Computed values

When neutral H_i in lithium bromide [I4/mmm] (biaxially strained by +2% in the (001) plane, cell of 32 atoms) is calculated with PBE, the largest shift of a host atom is 0.149 Å. When Cd substituting for Ga in SrGaAl2As [P3m1] (1 in 6) is calculated with vdW-DF, the density of states within about 0.4 eV of the Fermi level is 0.257 states/eV per atom. When neutral Va_N in β-zirconium nitride chloride (supercell size: 24 atoms, reference: pure elements) is calculated with PBE+D3(BJ), the defect formation energy is 3.2 eV. When N_O in calcite-type scandium borate [R-3c] (16.7% N doping) is calculated with PBE, the net spin moment of the cell is 1 μB and the largest spin moment on one atom is 0.405 μB. We ran PBE on a (101)-oriented film of GaMn (around 9 Å thick, {111} surface in the parent cubic setting) and found that its work function is 4.5 eV. We ran rev-vdW-DF2 on neutral Va_Zr (site 2 of 2) in Zr4HfN5 [C2/m] (simulation box of 30 atoms) and found that its density of states within about 0.4 eV of the Fermi level is 0.271 states/eV per atom. When the (111) Co3Fe surface [Pm-3m] (t_film = 8.0 Å) is calculated with LDA (remark: doubtful: it includes the strain energy of another functional's geometry), the surface energy is 2.7 J/m2. When a (110)-oriented film of FeRu (thickness ~8 Å, Os replacing the outermost Ru atoms) is calculated with PBE, the mean distance to the nearest neighbour is 2.556 Å, the height between the outermost atoms is 6.769 Å and the distance from a replaced site to the nearest atom of the rest of the film is 2.520 Å. When a neutral vanadium-on-Hf antisite defect in C15 V2Hf (V-rich limit, 24-atom supercell) is calculated with PBEsol, the defect formation energy is 0.5 eV. When Zr3PbO4F6 [Fm-3m] is calculated with PBEsol, the volume is 12 Å³/atom. We ran HSE06 on the (11-20) surface of wurtzite MgO [P63mc] (8.3 Å film) and found that its theoretical band gap is 4.6 eV. When bulk MgO (magnesia, Fm-3m) is measured, the band gap is 7.8 eV. We ran r2SCAN on the (001) surface of Hf3CN2 [Immm] (9.6 Å film) and found that its density of states within about 0.2 eV of the Fermi level is 0.408 states/eV per atom. When the (010) anticotunnite sodium sulfide surface (t_film = 6.5 Å) is calculated with LDA, the theoretical smallest direct gap is 1.537 eV. When neutral Va_N (next to 4 Si) in SnSi5N8 [R-3m] (supercell size: 28 atoms, reference: pure elements) is calculated with MACE-MPA-0 (machine-learned potential), the defect formation energy is 4.7 eV. When Fe2RbAs2 [I4/mmm] is calculated with PBE, the density of states within about 0.4 eV of the Fermi level is 0.711 states/eV per atom, the spin polarisation near the Fermi level is -55.05 % and the largest spin moment on one atom is 1.062 μB. When a free-standing 2D crystal of 2H-tin disulfide (3-layer slab) is calculated with r2SCAN+D3(BJ), the ionization energy is 7.1 eV. When SnS2 (P-3m1) is measured, the ionisation energy is 6.44 eV (single crystal, 300 K, slight surface contamination, possible band bending, XPS).